First-principles data

Crystal & Method & Remark & Adatom adsorption energy at the lower step edge, referenced to the isolated atom (negative if bound) [eV] \\
\hline
single Cu adatom at a close-packed step on Cu(100) with Bi in every other edge site & r²SCAN+rVV10 & this method missed its lab check on metal adatoms; the adatom is metastable, as it's lower once it enters or rearranges the surface; the added element's arrangement is assumed & -3.763 \\